Simulation summary

Calculations on Ti$_4$PTe$_5$ (C2/m, monoclinic) with r2SCAN meta-GGA yield a calculated E$_{gap}$ with SO coupling of 0.00 eV.